Simulation summary

| Crystal | Symmetry | System | Method | Remark | Result | experimental value |
|---|---|---|---|---|---|---|
| TiTe2 | - | free-standing 2D crystal | r2SCAN+SOC | - | WF 4.92 eV | - |
| CdMg5S5Se | P3m1, trigonal | - | PBEsol | - | D_calc 2.789 g cm⁻³; avg. NN distance r_NN 2.463 angstrom; cell length a 4.074 angstrom; cell length c 19.60 angstrom; average nearest-neighbor distance at the 4-coordinate Mg site 2.474 angstrom | - |
| Nb2Cu3 | I4/mmm, tetragonal | - | PET-OMat-S (machine-learned potential) | without LO-TO splitting | highest phonon wavenumber at q = 0 (without LO–TO splitting) 215 cm⁻¹ | - |
| C4H6Cl10Si4 | P-1 | at 2 GPa | rVV10 | - | lowest zone-center optical phonon frequency (negative if imaginary) 58.08 cm⁻¹ | - |
| La2CdS4 | Fd-3m | - | HSE06 | - | computed bandgap 1.93 eV | La2CdS4 (Th3P4 type, I-43d): optical gap = 2.6 eV (approximate, optical absorption) |
| KCaNb2O6 | Cmmm | - | PBEsol | - | density of states within about 0.2 eV of the Fermi energy 0.177 states/eV per atom | - |
| Pd3Pt3Ge8 | P2/m, monoclinic | P2/m-type order, 0% pairs of dissimilar atoms | PBEsol | - | density of states within about 0.4 eV of the Fermi energy 0.352 states/eV per atom; total energy with respect to the P2/m configuration with 100% unlike-atom pairs 4.811 meV/atom | - |
| Mg2LaZnP3 | P63/mmc, hexagonal | - | PBEsol | - | hole effective mass (harmonic mean over directions) 0.252 mₑ | - |